Simulation summary

A sheet of HfSTe (space group P3m1) (2 layers) was studied in DFT (PBE), where its density of states within about 0.2 eV of the Fermi level equals 0.213 states/eV per atom. a (100)-oriented Mg5SSe3Te surface (space group Imm2, orthorhombic) (8.6 Å thick film) was studied in PBE+D4 (remark: doubtful: it includes the strain energy of another functional's geometry), where its surface energy equals 0.55 J/m². Within PBE+D3(BJ), a sheet of Nb2NiS5 (space group Cmcm, orthorhombic) (1L) is found to have a theoretical band gap of 0.00 eV. V substituting for Sn in HfSnO4 (space group P-4m2) (1 in 4) was studied in DFT (r2SCAN) (remark: doubtful), where its substitution energy equals -1.86 eV. Within PBE0@PBE, a (010)-oriented BaSeO3 surface (space group P2_1/m, monoclinic) (8.5 Å thick film) is found to have an ionization potential of 7.36 eV. vacancy-ordered double perovskite Rb2SnBr6 (space group Fm-3m) was studied in GW (G0W0 from PBE), where its theoretical band gap equals 3.06 eV. Within HSE06@PBE, a (001)-oriented InCl surface (space group Cmcm, orthorhombic) (20.3 Å thick film) is found to have an electron affinity of 3.15 eV. Neutral V_Mg in ZnMgO2 (space group R-3m, rhombohedral) (biaxial ε_∥ = -1.6% in (0001) ({111} in cubic indices), 28 atoms/cell) was studied in DFT (PBE) (remark: doubtful: the moment doesn't fit the electron count, so bands are partly filled on this k-mesh), where its net spin moment of the cell equals 1.083 μB and its largest spin moment on one atom equals 0.099 μB.